DFT results

According to MACE-MPA-0+D3(BJ) (machine-learned potential), β-InSe (under 1 GPa pressure) has a lowest optical phonon at the zone centre (negative if imaginary) of 18.84 cm⁻¹.

According to PET-OMat-S (machine-learned potential), Al4C2Si (R3m, no. 160) has a lowest optical phonon at the zone centre (negative if imaginary) of 90.21 cm⁻¹.

At the SevenNet-0 (machine-learned potential) level, YGa2AlO6 (Cm, no. 8) shows a lowest optical phonon at the zone centre (negative if imaginary) of 79.11 cm⁻¹.

At the DFT-r2SCAN level, a sheet of GaTe (strained +3% along both in-plane axes) shows a lowest optical phonon at the zone centre (negative if imaginary) of 46.18 cm⁻¹.

According to DFT-PBEsol, Nb2AgCu (P4mm, no. 99) has a lowest optical phonon at the zone centre (negative if imaginary) of 123.1 cm⁻¹.

At the PET-OMat-S (machine-learned potential) level, PbTiO3 (P6_3/mmc, no. 194) shows a lowest optical phonon at the zone centre (negative if imaginary) of -105.3 cm⁻¹.

At the DFT-PBEsol level, LiCuHBr (P3m1, no. 156) shows a lowest optical phonon at the zone centre (negative if imaginary) of -131.0 cm⁻¹ and a mean electronic relative permittivity of 7.368.

At the DFT-PBE level, NbAs2 (I4/mmm) shows a lowest optical phonon at the zone centre (negative if imaginary) of 159.4 cm⁻¹.

At the MACE-MPA-0 (machine-learned potential) level, Ta3Nb3C2N4 (P-3m1) shows a lowest optical phonon at the zone centre (negative if imaginary) of -55.89 cm⁻¹.

According to DFT (LDA), InGaN2 (P3m1, no. 156) (under biaxial strain of +1.5% in the (0001) plane, other dimensions fixed) has a lowest optical phonon at the zone centre (negative if imaginary) of 110.3 cm⁻¹.

According to MACE-MPA-0 (machine-learned potential), ScSb2FeO6 (R3m) has a lowest optical phonon at the zone centre (negative if imaginary) of 42.10 cm⁻¹.

At the PET-MAD-S 1.6 (machine-learned potential) level, Pb2GeSi5 (Cm) shows a lowest optical phonon at the zone centre (negative if imaginary) of 51.57 cm⁻¹.

At the DFT-r2SCAN level, anatase-type ZrO2 shows a lowest optical phonon at the zone centre (negative if imaginary) of 133.0 cm⁻¹, a mean electronic relative permittivity of 4.122, a long-wavelength refractive index (mean over directions) of 2.030 and a birefringence (extraordinary less ordinary index) of -0.037. Experimentally, ZrO2 (baddeleyite, P21/c) has a size of the birefringence of 0.07 (greatest minus least index). Experimentally, ZrO2 (phase not stated) has an electronic permittivity of 4.8 (from refractive index squared) and a refractive index of 2.1 (at 633 nm).

According to DFT-PBEsol, C15 TaV2 (Fd-3m) has a lowest optical phonon at the zone centre (negative if imaginary) of 155.4 cm⁻¹.

At the CHGNet 0.3.0 (machine-learned potential) level, CsK3Cl4 (Pm-3m) (+1.6% biaxial strain in the (001) plane, other dimensions held) shows a lowest optical phonon at the zone centre (negative if imaginary) of 24.39 cm⁻¹.

According to rigid-ion Morse (force field), Ba3TiO5 (I4/mcm, no. 140) has a lowest optical phonon at the zone centre (negative if imaginary) of 61.98 cm⁻¹.

According to DFT-PBE, hcp Ru ((10-10) plane strained biaxially by -2.4%) has a lowest optical phonon at the zone centre (negative if imaginary) of 209.1 cm⁻¹.

According to PET-OMat-S (machine-learned potential), YAlSc8Ga2N12 (C2/m) has a lowest optical phonon at the zone centre (negative if imaginary) of 86.05 cm⁻¹.

According to DFT (LDA), CdHg3S3Se (Amm2, no. 38) has a lowest optical phonon at the zone centre (negative if imaginary) of 21.94 cm⁻¹.

At the DFT-r2SCAN level, hcp Cu (P63/mmc) (+3% biaxial strain in the (11-20) plane) shows a lowest optical phonon at the zone centre (negative if imaginary) of 81.34 cm⁻¹.

At the DFT-PBEsol level, SnGeO4 (Cmmm) (+2% biaxial strain in the (001) plane, other dimensions held) shows a lowest optical phonon at the zone centre (negative if imaginary) of 135.0 cm⁻¹.

At the MACE-MPA-0 (machine-learned potential) level, NbZrSi2O8 (I-4m2, no. 119) shows a lowest optical phonon at the zone centre (negative if imaginary) of 136.4 cm⁻¹.

At the DFT (LDA) level, YHF (F-43m, no. 216) (under 12 GPa pressure) (remark: doubtful) shows a lowest optical phonon at the zone centre (negative if imaginary) of 385.2 cm⁻¹.

According to DFT-PBEsol, InAlPAs (R3m, no. 160) ((0001) plane strained biaxially by +1%) has a lowest optical phonon at the zone centre (negative if imaginary) of 67.27 cm⁻¹.